Calculated properties

Crystal  Functional  Remark  Mass density of the insulator [g/cm^3]  Gate dielectric optical permittivity ε_opt
B0.9Si0.1O1.13N0.28 on GaAs  r²SCAN  a learned potential made the glass; this method failed its lab check  1.644  2.157